compound & space group & case & functional & net moment [μB/atom] \\
\hline
cubic MnSe & Fm3̄m & on the lattice of MnS & LDA (VWN) & 1.98 \\